When O₉Pb₃Ti₂Zr (Pmm2) ((100) plane strained biaxially by +2%, remaining dimensions unchanged) is calculated with r2SCAN meta-GGA (remark: doubtful), the average electron effective mass is 1.34 m_e. When Ba₂O₆SnZr (P4/mmm) (uniaxially strained by +3% along [001], zero transverse strain) is calculated with DFT-LDA, the average electron effective mass is 0.30 m_e. We ran r2SCAN meta-GGA on PbSc2B2Se7 (R32) and found that its average electron effective mass is 2.26 m_e. We ran r2SCAN meta-GGA on YScGa2O6 (P-3m1) and found that its average electron effective mass is 0.37 m_e. When Ge₂SSe (Pmn2₁) is calculated with DFT (PBE) (remark: doubtful), the average electron effective mass is 0.32 m_e. We ran DFT-LDA on Mg6CdZnSe8 (C2/m) and found that its average electron effective mass is 0.22 m_e. When a sheet of Bi2Te2S is calculated with DFT (PBE), the average electron effective mass is 0.10 m_e. When GeSi₃ (P3m1) (biaxially strained by -2.4% in the (0001) plane) is calculated with GLLB-SC, the average electron effective mass is 0.27 m_e.